With DFT (PBEsol), we obtain for Cu2ZnZrSe4 (I-42m) (+4.5% shear strain between [001] and [100]) a computed band gap of 0.81 eV.